{"compound": "t-HfO2:Nd (P42/nmc) with 18.8% Nd on the cation sublattice and 4.69% charge-compensating V_O on the O sublattice", "system": "stress-free, one quasi-random Hf26Nd6O61 cell", "method": "r2SCAN+rVV10", "remark": "not checked against measurements; the tetragonal cell is distorted, and is tetragonal only on average; nearer to cubic than to tetragonal", "K_VRH [GPa]": 177, "arithmetic mean of the Voigt and Reuss shear moduli [GPa]": 74}
{"compound": "the reaction Ti(CH3CH(CH3)O)3* → Ti(CH3CH(CH3)O)2* + CH3CH(CH3)O* on Al-terminated Al3Ti(110)", "method": "harmonic transition-state theory on optB88-vdW//rev-vdW-DF2", "remark": "the same calculation in rev-vdW-DF2 missed its lab check on barriers", "log10 of the forward rate constant in s⁻¹ at 200 °C": 2.5, "log10 of the forward rate constant in s⁻¹ at 300 °C": 4.2, "log10 of the forward rate constant in s⁻¹ at 400 °C": 5.4, "log10(k_rev/s⁻¹) at 300 °C, per site at unit coverages": 8.4}